First-principles data

r2SCAN run on Sc4C3 [I-43d], Se substituting for C, 1 in 12 finished: calculated widest gap near the Fermi level = 0.517 eV, calculated gap between filled and empty levels = 0.000 eV